Simulation summary

We ran DFT-r2SCAN on the (112) surface plane of ordered Hg₀.₅Zn₀.₅S [P4̄m2] (S termination above HgZn) and found that its isotropic part of the surface stress tensor (positive for tension) is 0.1 N/m.